First-principles data

ruthenium oxide RuO2 [P4_2/mnm, No. 136]
functional: rVV10
mean density of states in a window of roughly ±0.4 eV centred on EF: 0.690 states/eV per atom

hafnium nitride Hf6N5 [C2/m, No. 12], (110) surface, 9.1 Å thin film
functional: HSE06 hybrid DFT
mean density of states in a window of roughly ±0.2 eV centred on EF: 0.322 states/eV per atom

TaSiGe [P3_112, No. 151]
functional: r2SCAN meta-GGA
transverse elastic wave velocity in the polycrystal: 3.623 km s⁻¹
elastic Debye temperature θD: 480.6 K

D019 MoCo3 [P6_3/mmc, No. 194], Sb on the Mo site (Sb_{Mo}), 1 in every 6 substituted
functional: r2SCAN meta-GGA
substitution energy: 0.79 eV

TaIr3 intermetallic [R-3m, No. 166], (0001) surface, 4.5 Å thin film
functional: r2SCAN+SOC
remark: doubtful: it includes the strain energy of another functional's geometry
surface energy per unit area: 2.72 J m-2

Ga3AlPAs3 [Pc, No. 7], Sn on the Al site (Sn_{Al}), 1 in every 4 substituted
functional: MACE-MPA-0+D3(BJ) (machine-learned potential)
substitution energy: 0.42 eV

PbB2ZrO6 [R-3], Ga substituting for Pb, 1 in 7
functional: DFT (PBEsol)
substitution energy: 1.91 eV

Cr2As [P4/nmm], (001) surface, 12.4 Å film
functional: TASK
remark: doubtful
work function φ: 3.49 eV

HfIrAl2 intermetallic [Cmcm, No. 63], Au on the Ir site (Au_{Ir}), 1 in every 8 substituted
functional: MS1
mean density of states in a window of roughly ±0.4 eV centred on EF: 0.381 states/eV per atom

YAu6Al intermetallic [C2/m, No. 12], neutral Y vacancy defect (Vac_{Y}), 32-atom supercell
functional: HSE06 hybrid DFT
mean density of states in a window of roughly ±0.4 eV centred on EF: 0.265 states/eV per atom

calcium magnesium hafnium nitride CaMg2Hf9N3 [P-3m1, No. 164]
functional: r2SCAN meta-GGA
heat of formation: -0.60 eV/atom

Li4Sr3Si2N6 [C2/m, No. 12], P on the N site (P_{N}) (7-fold site), 1 in every 18 substituted
functional: r2SCAN meta-GGA
calculated largest gap near EF: 2.482 eV
calculated occupied-unoccupied gap: 2.482 eV

Au2Zn2Al intermetallic [P2/c, No. 13], neutral antisite Al on the Zn sublattice (Al_{Zn}) (12-fold site), 30-atom supercell, elemental reference states
functional: PBEsol+D3(BJ)
remark: doubtful: it includes the strain energy of another functional's geometry
defect formation energy: -0.50 eV

Co3PdNi2 intermetallic [P4/mmm, No. 123]
functional: EAM (force field)
incompressibility: 175 GPa

La6CN2O3 [C2/m], neutral La interstitial, 36-atom cell, from the pure elements
functional: r2SCAN+D3(BJ)
defect formation energy: 5.70 eV

manganese telluride Mn5Te4 [I4/m, No. 87]
functional: DFT (PBEsol)
volume: 18.4 A^3/atom

Ir5Al [Cmmm], Pt substituting for Ir (site 1 of 3), 1 in 30
functional: r2SCAN meta-GGA
a-axis lattice constant: 3.842 Å
unit cell dimension b: 11.61 Å
unit cell dimension c: 3.807 Å
⟨dNN⟩ (dopant site, 12-fold coordination): 2.741 Å
relative change in mean atomic volume: 0.201 %

FeCo3Pd2 intermetallic [P-3m1, No. 164], (10-10) surface, 9.1 Å thin film
functional: HSE06 hybrid DFT
work function φ: 4.49 eV

zinc vanadium oxide ZnV2O4 [I4_1/amd, No. 141], Ga on the vanadium site (Ga_{V}), 1 in every 8 substituted
functional: DFT-LDA
mean density of states in a window of roughly ±0.4 eV centred on EF: 0.562 states/eV per atom
electron spin polarization in an energy window around EF: -2.44 %
total magnetic moment per cell: 1.221 μ_B
maximum site-projected spin moment: 1.633 μ_B

HfZr2Ru3Ge2Si [Amm2, No. 38]
functional: HSE06 hybrid DFT
mean density of states in a window of roughly ±0.4 eV centred on EF: 0.324 states/eV per atom

lanthanum palladium silver antimonide La2PdAgSb4 [P-4m2, No. 115], Au on the Pd site (Au_{Pd}), 1 in every 4 substituted
functional: r2SCAN meta-GGA
a-axis lattice constant: 4.438 Å
unit cell dimension c: 10.68 Å
⟨dNN⟩ (dopant site, 4-fold coordination): 2.856 Å
relative change in mean atomic volume: 0.315 %

Ti5Pd [Cmmm], W substituting for Ti (site 3 of 3), 2.22% W
functional: DFT (PBEsol)
mean density of states in a window of roughly ±0.4 eV centred on EF: 1.405 states/eV per atom

BaMg2Au intermetallic [R3m, No. 160], Pd on the Au site (Pd_{Au}), 1 in every 8 substituted
functional: DFT (PBEsol)
substitution energy: 0.11 eV

Sc4RhPd3 [P4/mmm], (110) surface, 9.1 Å film
functional: r2SCAN meta-GGA
mean density of states in a window of roughly ±0.2 eV centred on EF: 0.568 states/eV per atom